Simulation summary

K$_3$VO$_4$ [No. 121], (100) facet, d$_{slab}$ = 13.9 Å by HSE06 => calculated band gap E$_g$ 4.22 eV
La2CoNiO6 [R-3] by HSE12s => calculated band gap E$_g$ 1.14 eV